* ordered Ba0.5Sr0.5HfO3 in Fm-3m: DFT-PBEsol (remark: doubtful) ΔHf -3.49 eV per atom
* InGa2Al3N6 in P31m: MACE-MPA-0 (machine-learned potential) B0 168 GPa
* YTaC2 in R-3m: DFT-PBEsol (remark: without LO-TO splitting) highest optical phonon frequency at Γ 676 cm^-1
* MnNiB2P2 in Pm: DFT-PBEsol unit-cell edge length a 4.489 Å, cell length b 3.007 Å, c-axis lattice parameter 4.971 Å, D_calc 5.160 g/cm3, mean distance to the closest neighbouring atom 2.007 Å, ∠(a, c) of the conventional cell 109.0 °